Computed values

Calculations on Al0.68Hf0.2Nb0.12O1.72 glass with r2SCAN+rVV10 (remark: a learned potential made the glass) yield a mass density (ρ) of 5.083 g/cm3, an elastic modulus of 152 GPa, an average number of nearest neighbors per cation of 5.18, an average nearest-neighbor bond length of 1.917 angstrom and a formation energy E_f of -3.28 eV/atom.

With r2SCAN+rVV10, we obtain for Sb35Se39Te26 glass (remark: a learned potential made the glass) a mass density (ρ) of 5.490 g/cm3, an elastic modulus of 20.7 GPa, an average nearest-neighbor bond length of 2.734 angstrom and a formation energy E_f of -0.106 eV/atom.

Calculations on amorphous In83Si17 oxide with r2SCAN meta-GGA (remark: a learned potential made the glass) yield a total dielectric constant (electronic + ionic) of 13.7.

With r2SCAN+rVV10, we obtain for amorphous Sn53In40Zn7 oxide (remark: a learned potential made the glass) a mass density (ρ) of 6.629 g/cm3, an elastic modulus of 110 GPa, an average number of nearest neighbors per cation of 5.71, an average nearest-neighbor bond length of 2.102 angstrom and a formation energy E_f of -1.75 eV/atom.

With r2SCAN meta-GGA, we obtain for B14Co67Ta19 glass (remark: a learned potential made the glass) a mass density (ρ) of 11.05 g/cm3, a mean coordination number ⟨r⟩ of 12.2, an average nearest-neighbor bond length of 2.522 angstrom and a formation energy E_f of -0.0119 eV/atom.

With r2SCAN with HSE06's shift, we obtain for amorphous Ge28Se43Te29 (remark: a learned potential made the glass; this method failed a lab check: Tauc gap, between like materials) a theoretical Tauc optical gap of 1.11 eV.

With r2SCAN with HSE06's shift, we obtain for Ti0.59W0.27Nb0.14O2.34 glass (remark: a learned potential made the glass) a theoretical Tauc optical gap of 4.03 eV and an index of refraction (n) for 633 nm light of 2.196.

Calculations on Zn0.46Sn0.23Si0.17W0.14O1.68 glass with r2SCAN meta-GGA (remark: a learned potential made the glass) yield a total dielectric constant (electronic + ionic) of 12.0.

With r2SCAN+rVV10, we obtain for amorphous Nb62Ti20Si7Te11 oxide (remark: a learned potential made the glass) a mass density (ρ) of 4.303 g/cm3, an elastic modulus of 75.1 GPa, an average number of nearest neighbors per cation of 5.29, an average nearest-neighbor bond length of 1.933 angstrom and a formation energy E_f of -2.75 eV/atom.

With r2SCAN with HSE06's shift, we obtain for Hf0.6Ba0.4OxNy glass (N/(N+O) = 0.5) (remark: a learned potential made the glass) a theoretical Tauc optical gap of 3.23 eV and an index of refraction (n) for 633 nm light of 2.247.

Calculations on amorphous In70Ga13Sn12W5 oxide with r2SCAN+rVV10 (remark: a learned potential made the glass) yield a mass density (ρ) of 6.734 g/cm3, an elastic modulus of 108 GPa, an average number of nearest neighbors per cation of 5.51, an average nearest-neighbor bond length of 2.105 angstrom and a formation energy E_f of -1.85 eV/atom.

Calculations on Y0.45Nb0.29Zr0.26O1.92 glass with r2SCAN+rVV10 (remark: a learned potential made the glass) yield a mass density (ρ) of 5.145 g/cm3, an elastic modulus of 115 GPa, an average number of nearest neighbors per cation of 6.36, an average nearest-neighbor bond length of 2.173 angstrom and a formation energy E_f of -3.52 eV/atom.

Calculations on Si0.86Zr0.14OxNy glass (N/(N+O) = 0.07) with r2SCAN meta-GGA (remark: a learned potential made the glass) yield a total dielectric constant (electronic + ionic) of 5.31.

With r2SCAN with HSE06's shift, we obtain for In0.59Zn0.21Si0.2O1.495 glass (remark: a learned potential made the glass) an index of refraction (n) for 633 nm light of 1.963.

Calculations on Al0.54Hf0.46OxNy glass (N/(N+O) = 0.17) with r2SCAN meta-GGA (remark: a learned potential made the glass) yield a total dielectric constant (electronic + ionic) of 13.9.

Calculations on Zn0.5Hf0.28In0.22O1.39 glass with r2SCAN with HSE06's shift (remark: a learned potential made the glass) yield an index of refraction (n) for 633 nm light of 2.050.

Calculations on Ge49Se51 glass with r2SCAN with HSE06's shift (remark: a learned potential made the glass) yield an index of refraction (n) for 1550 nm light of 3.474.

Calculations on Hf0.61Y0.33Si0.06O1.835 glass with r2SCAN with HSE06's shift (remark: a learned potential made the glass) yield a theoretical Tauc optical gap of 5.50 eV and an index of refraction (n) for 633 nm light of 2.026.

Calculations on amorphous Ge48S47Se5 with r2SCAN with HSE06's shift (remark: a learned potential made the glass; this method failed a lab check: Tauc gap, between like materials) yield a theoretical Tauc optical gap of 1.05 eV.

With r2SCAN+rVV10, we obtain for Si0.53Mg0.39B0.08OxNy glass (N/(N+O) = 0.27) (remark: a learned potential made the glass) an average nearest-neighbor bond length of 1.825 angstrom and a formation energy E_f of -2.41 eV/atom.

Calculations on amorphous Si84Mg16 oxynitride with 49% N with r2SCAN with HSE06's shift (remark: a learned potential made the glass) yield a theoretical Tauc optical gap of 5.17 eV and an index of refraction (n) for 633 nm light of 1.769.

Calculations on amorphous Al60La40 oxynitride with 41% N with r2SCAN+rVV10 (remark: a learned potential made the glass) yield a mass density (ρ) of 4.771 g/cm3, an elastic modulus of 107 GPa, an average number of nearest neighbors per cation of 4.96, an average nearest-neighbor bond length of 2.187 angstrom and a formation energy E_f of -2.55 eV/atom.

Calculations on Ge32S19Se28Te21 glass with r2SCAN+rVV10 (remark: a learned potential made the glass) yield a mass density (ρ) of 4.236 g/cm3, an elastic modulus of 18.3 GPa, a mean coordination number ⟨r⟩ of 2.65, an average nearest-neighbor bond length of 2.420 angstrom and a formation energy E_f of -0.147 eV/atom.

With r2SCAN meta-GGA, we obtain for amorphous Ge5Se89S6 (remark: a learned potential made the glass) a total dielectric constant (electronic + ionic) of 8.34.

Calculations on Al0.5Ti0.5O1.75 glass with r2SCAN meta-GGA (remark: a learned potential made the glass) yield a total dielectric constant (electronic + ionic) of 18.1.

Calculations on Se0.6Sb0.4 glass with r2SCAN with HSE06's shift (remark: a learned potential made the glass) yield an index of refraction (n) for 1550 nm light of 3.302.

Calculations on Hf0.55Al0.26Ba0.19OxNy glass (N/(N+O) = 0.26) with r2SCAN meta-GGA (remark: a learned potential made the glass) yield a total dielectric constant (electronic + ionic) of 16.0.

Calculations on Ta0.8Hf0.2O2.4 glass with r2SCAN+rVV10 (remark: a learned potential made the glass) yield a mass density (ρ) of 7.858 g/cm3, an elastic modulus of 99.3 GPa, an average number of nearest neighbors per cation of 5.73, an average nearest-neighbor bond length of 1.987 angstrom and a formation energy E_f of -3.14 eV/atom.

Calculations on amorphous La73Y18Ba9 oxide with r2SCAN meta-GGA (remark: a learned potential made the glass) yield a total dielectric constant (electronic + ionic) of 23.6.

With r2SCAN meta-GGA, we obtain for amorphous Si50La31Mg19 oxide (remark: a learned potential made the glass) a total dielectric constant (electronic + ionic) of 11.7.

With r2SCAN+rVV10, we obtain for amorphous Si50Al31La19 oxide (remark: a learned potential made the glass) a mass density (ρ) of 3.422 g/cm3, an elastic modulus of 75.7 GPa, an average number of nearest neighbors per cation of 4.66, an average nearest-neighbor bond length of 1.937 angstrom and a formation energy E_f of -3.20 eV/atom.

With r2SCAN+rVV10, we obtain for Lu0.48Zr0.45Ta0.07O1.795 glass (remark: a learned potential made the glass) a mass density (ρ) of 7.381 g/cm3, an elastic modulus of 126 GPa, an average number of nearest neighbors per cation of 6.23, an average nearest-neighbor bond length of 2.169 angstrom and a formation energy E_f of -3.67 eV/atom.